[r²SCAN] Cr2TcS4 (C2/m): bulk modulus B0 = 97 GPa
[r²SCAN+rVV10] MgSnO3 (R3c): formation energy per atom = -2.38 eV/atom
[Boltzmann equation in r²SCAN+rVV10] tetragonal Ag₂HgSnTe₄ (I4̄), temperature: 300: mean ratio of phonon line width to phonon frequency at 300 K (DFT-BTE, r2SCAN) = 5.89 %, r2SCAN BTE coherent share of κ_lat at 300 K = 15.03 %
[harmonic phonons in HSE06 (as a correction to r²SCAN's)] monoclinic Li₅YS₄ (P2/m), element: Li: lowest zone-center optical phonon frequency (HSE06, imaginary shown as negative) = 97 cm-1, HSE06 highest zone-center phonon frequency without the non-analytical correction = 439 cm-1, HSE06 frequency of the lowest cell-doubling zone-boundary mode (imaginary modes shown as negative) = 46 cm-1, frequency of the most unstable phonon mode in HSE06 (negative, or 0 if all modes are stable) = 0 cm-1, highest HSE06 phonon frequency = 488 cm-1, average phonon frequency (HSE06) = 257 cm-1
[r²SCAN with the gap of HSE06, with independent particles] tetragonal Ga₄SnSb₂Te (I4̄2m): film extinction coefficient at 365 nm = 2.24, optical constant n of the film at a wavelength of 365 nm = 3.56
[r²SCAN] orthorhombic FeGaAl (Pmmm): shear elastic modulus = 72 GPa, modulus of elasticity in tension = 177 GPa
[HSE06] rock salt SnTe (remark: without spin-orbit coupling): computed energy band gap = 0.24 eV; vs experiment: band gap 0.3 eV (NaCl type)
[r²SCAN] tetragonal Zn₅Te₄Se (I4̄), temperature: 300: phonon thermal conductivity κph in the direction where it is highest, from the Boltzmann equation with r2SCAN at 300 K = 11.55 W m⁻¹ K⁻¹, r2SCAN-BTE orientationally averaged lattice thermal conductivity at 300 K in the isotopically pure limit = 11.78 W m⁻¹ K⁻¹, relative weight of four-phonon processes in the scattering of heat-conducting phonons at 300 K (r2SCAN Boltzmann transport) = 13.8 %, phonon mean free path at 50% cumulative lattice thermal conductivity at 300 K (BTE, r2SCAN) = 177.5 nm, lattice thermal conductivity along the a axis at 300 K from the Boltzmann transport equation with r2SCAN = 11.55 W m⁻¹ K⁻¹, r2SCAN lattice thermal conductivity κL in the b direction at 300 K from the phonon Boltzmann equation = 11.55 W m⁻¹ K⁻¹
[r²SCAN] Mn7Pd9 (I4/mmm), (100) surface: surface energy = 1.72 J/m²
[r²SCAN] tetragonal Pb₃Sn (P4̄m2): formation energy per atom = 0.15 eV/atom
[Boltzmann equation in r²SCAN+rVV10] MgZnS2 (Pna21), temperature: 300: directionally averaged lattice thermal conductivity κL at 300 K from the r2SCAN phonon BTE = 12.72 W m⁻¹ K⁻¹, lattice thermal conductivity along the least conductive direction at 300 K (dispersion-corrected r2SCAN) = 12.1 W m⁻¹ K⁻¹, κ_lat anisotropy (most conductive over least conductive direction) at T = 300 K in r2SCAN with a dispersion correction = 1.11, mean relative phonon linewidth at 300 K (dispersion-corrected r2SCAN) = 1.1 %, r2SCAN BTE coherent share of κ_lat at 300 K = 1.54 %
[AMSET without the carriers' screening of phonons (r²SCAN's bands fitted to HSE06's, with spin-orbit coupling)] orthorhombic HfSnTe₄ (Cmc2₁): polar optical phonon (POP) fraction of intrinsic hole scattering at 600 K = 95 %, best-to-worst-axis S²σ ratio at 600 K from AMSET, at the hole concentration that maximises the best-axis S²σ = 2.2, maximum p-type power factor along the best axis at 600 K from AMSET = 14.5 μW/(cm K²), electrical conductivity σ computed with AMSET for 10¹⁹ cm⁻³ hole doping at 600 K = 93 S/cm, hole drift mobility μ computed using AMSET at a carrier density of 10¹⁹ cm⁻³ and 600 K = 56 cm2/V·s
[strained cells' stresses (r²SCAN)] β-NaSn: P-wave modulus M as provided to AMSET = 35 GPa
[r²SCAN] HfNi12Zn3 (Im-3m): imaginary part of the interband dielectric function averaged over 800–2500 nm = 52.6, mean absorption cross section per unit volume of a small sphere in water at wavelengths from 700 to 1350 nm = 3.7 μm² per μm³, mean absorption cross section per unit volume of a small sphere in water at wavelengths from 400 to 700 nm = 14.3 μm² per μm³
[Meep, on r²SCAN with the gap of HSE06] trigonal Sc₄In₂O₉ (P3̄c1): metalens zone efficiency at 532 nm = 27.9 %
[r²SCAN+rVV10] defect chalcopyrite CdGa₂Te₄, (101) surface plane, terminated at a different atomic plane (remark: may be polar): surface energy = 0.54 J/m²
[Boltzmann equation in r²SCAN, with Hg's mass set to 63.5] orthorhombic Cu₂HgSiS₄ (Pmn2₁), temperature: 300, mass of: Hg, mass: 63.5: share of κ_lat due to interband phonon tunnelling at 300 K (r2SCAN, Boltzmann equation, mass substitution on one element) = 7.12 %, four-phonon scattering fraction for heat-carrying modes at 300 K from the Boltzmann transport equation with r2SCAN and an altered atomic mass for one element = 20.0 %, Λ50 at 300 K (phonon BTE, r2SCAN, mass of one element changed) = 106.8 nm, κL along a at 300 K (BTE, r2SCAN, one element's mass modified) = 2.48 W m⁻¹ K⁻¹, κL along b at 300 K (r2SCAN, phonon BTE, modified mass for one element) = 1.95 W m⁻¹ K⁻¹, κL along c at 300 K (r2SCAN BTE, mass of one atomic species changed) = 2.63 W m⁻¹ K⁻¹
[r²SCAN] triclinic La₁₀Bi₈O₂₇ (P1): optical permittivity ε_opt = 4.53, lowest zone-centre optical mode frequency = 39 cm-1, maximum zone-center phonon frequency with LO-TO splitting = 700 cm-1, average frequency of the IR-active modes = 122 cm-1
[r²SCAN] tetragonal Sc₄CoPt (I422): average volume per atom = 19.9 Å³/atom
[G0W0@r²SCAN] tetragonal ScMoSi (P4/nmm), start: r²SCAN: τe at 2 eV (G₀W₀) = 5.6 fs, hot-electron inelastic mean free path at 2 eV calculated with G0W0 = 1.7 nm, G0W0 hole lifetime at 2 eV = 7.3 fs, hole IMFP at 2 eV (G0W0) = 2.3 nm, hot-electron inelastic mean free path at 5 eV calculated with G0W0 = 0.4 nm
[r²SCAN+rVV10] cubic SrIrP (P2₁3): computed energy band gap = 0.00 eV
[r²SCAN+rVV10] hexagonal CaIn₂P₂ (P6₃/mmc), (101̄0) surface plane: surface energy = 0.89 J/m²
[r²SCAN] CaCu4P2 (P42/mnm): total magnetic moment per atom = 0.00 Bohr magnetons per atom
[r²SCAN] orthorhombic MgZnO₂ (Pna2₁), (120) surface plane: surface energy = 1.30 J/m²